DFT results

Calculations on BaNiSi3 in I4mm with r²SCAN yield a shear modulus of 54 GPa and a Young's modulus of 131 GPa.
Calculations on La2GdAs2 in P-3m1 with r²SCAN yield a volume of 32.1 Å³ per atom.
Calculations on AlGaNi3 in #166 with r²SCAN yield a density of 7.88 g/cm³, an energy above competing phases of 42 meV/atom, a cohesive energy of 4.52 eV/atom and a states at Fermi level of 0.56 per eV per atom.
With r²SCAN, we obtain for LuBaLiS3 in #63 a density of 5.02 g/cm³, an energy above competing phases of -22 meV/atom and a cohesive energy of 5.03 eV/atom.
Calculations on Be3Cl2F4 in #15 with r²SCAN yield a density of 2.18 g/cm³, an energy above competing phases of 9 meV/atom and a cohesive energy of 4.82 eV/atom.
With r²SCAN, we obtain for CdKCsO2 in #62 a net moment of 0.00 μB per atom.
Calculations on Sr2MnO3F in I4mm with r²SCAN yield an energy of formation of -3.00 eV per atom.
Calculations on Al3NiCo3Fe in #166 with GGA-PBE yield a density of 6.60 g/cm³, an energy above competing phases of 32 meV/atom, a cohesive energy of 4.84 eV/atom and a states at Fermi level of 0.54 per eV per atom.
Calculations on SrOsO2N in P2/m with r²SCAN yield an energy of formation of -1.51 eV per atom.
With r²SCAN, we obtain for YB8 in #166 a shear modulus of 71 GPa and a Young's modulus of 192 GPa.
With LDA+U, we obtain for Ni2Fe3F10 in C2/m a twist of the spin spiral, by the generalised Bloch theorem of 0 ° per nm.
Calculations on SnCdLi2S4 in #31 with r2SCAN+rVV10 yield an energy of formation of -1.01 eV per atom.
With r2SCAN+rVV10, we obtain for AgNaO2 in #63 a net moment of 0.00 μB per atom.
Calculations on Sn5Cs2Br12 in #65 with r2SCAN+rVV10 yield an energy of formation of -1.07 eV per atom.
Calculations on LaNaO2 in #62 with HSE06 yield a calculated least direct gap of 5.57 eV.
With r²SCAN, we obtain for Ce2Cr4Al3C3 in C2/m an energy of formation of -0.29 eV per atom.
With r2SCAN+rVV10, we obtain for HgCsCl3 in #140 a calculated band gap of 0.82 eV.
Calculations on MnZnY2O6 in #14 with r2SCAN+U yield a density of 5.95 g/cm³ and an energy above competing phases of -7 meV/atom.
Calculations on InSbO4 in #13 with GGA-PBE yield a calculated band gap of 0.88 eV.
With DD-r2SCANH with spin-orbit coupling, we obtain for Na2PbP4O12 in P4/nbm a calculated band gap of 7.87 eV.
Calculations on Bi2Ge5As2Te11 in #160 with r2SCAN+rVV10 yield a volume of 28.8 Å³ per atom.
With GGA-PBE, we obtain for Ir2Os3Hf4Sb4 in #111 (spin-paired calculation) a volume of 20.0 Å³ per atom.
With r2SCAN+rVV10, we obtain for Pb8NaCs3O18 in #10 a shear modulus of 14 GPa and a Young's modulus of 38 GPa.
Calculations on AuCsO2 in #63 (start: r²SCAN) with G0W0@r2SCAN yield a least direct gap by G0W0 from r2SCAN of 4.38 eV and an excess of the least direct gap over the band gap by G0W0 from r2SCAN of 0.35 eV.
Calculations on NiS2 in P21/c with GGA-PBE yield a density of 3.42 g/cm³ and a cohesive energy of 3.89 eV/atom. Experimentally, NiS2 (Pa-3) has a density of 4.39 g/cm³.
With HSE06, we obtain for KSi3AsS5 in P1 a calculated least direct gap of 2.62 eV.
With GGA-PBE, we obtain for RhZrB in #189 a volume of 13.5 Å³ per atom.
Calculations on Ta8CdSr3O24 in #6 with HSE06 yield a volume of 13.0 Å³ per atom.
Calculations on V5C2N3 in #139 (spin-paired calculation) with r²SCAN yield an energy of formation of -0.92 eV per atom.
Calculations on RuTiAgBaO6 in #216 with r²SCAN yield a volume of 12.1 Å³ per atom.
With r2SCAN+U, we obtain for CrFeBa2O8 in #82 an energy of formation of -2.08 eV per atom.
Calculations on Mo2Ti3Ba2O9 in #123 (spin-paired calculation) with GGA-PBE yield a volume of 12.5 Å³ per atom.